First-principles data

formula, symmetry, case, method, remark, result
"SiHMe3 adsorbed on fluorinated rutile TiO2(110), with 5.2 terminal F and 5.2 bridging F per nm²", -, "non-dissociative adsorption, θ = 0.87 nm⁻²", r2SCAN+rVV10, "not checked against measurements; depends on the slab's thickness; the surface is metastable, as it has a lower form; at best metastable, as a reacted form is lower in r2SCAN+rVV10", Ead (negative values indicate attraction to the surface) -0.34 eV
silylation channel of the gas-phase BBr3 + SiHCl3 reaction leading to BBr2SiCl3 + HBr, -, -, PW6B95-D3(BJ)//ωB97X-D3(BJ), not checked against measurements, enthalpy of reaction at 298 K 71.9 kJ mol⁻¹
amorphous Ga-Zn oxide (Ga:Zn = 2:1), -, "O atom (bonded to 2 Ga and 1 Zn; to 3 Ga without the defect; 2.49 Å from the defect) at interstitial H (charge -1; as a hydroxyl; nearest metals Zn at 2.3 Å, Ga at 2.4 Å, Zn at 2.9 Å, Ga at 2.9 Å and Ga at 3.1 Å)", HSE06 on r2SCAN geometries, "such values missed their lab check; a learned potential made the glass; metals trap two of the electrons; includes a lasting rearrangement of the glass; the sign means little, as η is near 1", ¹⁷O QCC (C_Q) -4.44 MHz
monoclinic ZrO2, P21/c, "substitutional Se impurity at the O site, charge +2, on the O site with 3 Zr at 2.05 to 2.16 Å, atom: Zr with 6 O at 2.02 to 2.18 Å and 1 Se at 2.96 Å, 2.3 Å from the defect", r2SCAN ΔSCF, "such values missed their lab check, which had only other elements", Zr 3d core-level shift relative to the perfect crystal 0.51 eV; initial-state contribution to the Zr 3d core-level shift relative to the perfect crystal 0.58 eV; core-hole screening component of the zirconium 3d XPS chemical shift vs. the defect-free crystal -0.07 eV
non-crystalline Ga-Zn oxide of metal composition Ga:Zn = 5:1, -, "O atom (bonded to 2 Ga and 1 Zn at 1.85 to 1.89 Å), defect-free quenched configuration #8", r²SCAN, such values missed their lab check; a learned potential made the glass, ¹⁷O QCC (C_Q) 6.20 MHz; electric-field-gradient (EFG) asymmetry η 0.36
bare RuAl(110), -, "ordered monolayer of the alcohol C10H5F17O (R-OH → RO* + ½ H2, R = 1H,1H,2H,2H-perfluorodecyl), 3.19 molecules per nm², 2 per cell", BEEF-vdW on rev-vdW-DF2 geometries, not checked against measurements; r2SCAN+rVV10's magnetism here may be an artefact, energy change per molecule on reaction of the gas with the uncoated surface (negative if energy is released) -1.63 eV; bare-surface work function Φ0 4.91 eV
regular Ge-Ge bond plus O near the nitrided-GeO2-on-Ge(001) interface, -, "in the germanium, 1.1 Å away from interface 2", HSE06, one site in one model; its rebonding leaves an atom further out short of a bond, "net spin polarization N↑ − N↓ in charge state +2 0.00 μB; shortest interatomic distance from the O atom to a bonded neighbour, Ge, charge state +2 1.754 angstrom; Q(O) from IAO analysis, charge state +2 -0.83 e"
diamond cubic Si, Fd-3m, "As on Si's site next to Se on Si's site, in its lowest form at each charge", r²SCAN, -, "defect relaxation volume for q = 0 7.8 Å³; rate of change of formation energy with (001) in-plane biaxial tensile strain at charge 0 -60 meV/%; minimum ∂E_form/∂ε over orientations, uniaxial tension along [110] with lateral relaxation, charge state 0 -62 meV/%; maximum ∂E_form/∂ε over orientations, uniaxial tension along [110] with lateral relaxation, charge state 0 6 meV/%"